RuCoNi in P2_1/m ((100) biaxial strain, ε = +0.5%) was studied in DFT (PBE), where its magnetic moment per atom equals 0.50 Bohr magnetons per atom.